Calculated properties

Calculations on Cu substituting for Ni (next to 4 B, 3 Co and 8 Ni) in CoNi3B2 (space group Fmm2) (16.7% Cu) with DFT (PBEsol) (remark: doubtful) yield a net spin moment of the cell of 0.685 μB. Calculations on the (0001) surface of VGe2 (space group P6222) (8.8 Å film) with PET-OMat-S (machine-learned potential) yield a surface energy of 1.24 J/m2. Calculations on the P_Te defect in trigonal Sb3TeSe2 (space group P-3m1) (sublattice concentration 1/8) with PBE+D3(BJ) yield a substitution energy of 0.87 eV. Calculations on a tetragonal zirconium silicon selenide(101) slab (space group P4/nmm) (13.2 Å thick film) with DFT (PBEsol) yield a mean distance to the nearest neighbour of 2.648 Å, a distance between the film's outermost nuclei of 12.58 Å and a shortest distance between two atoms of 2.453 Å.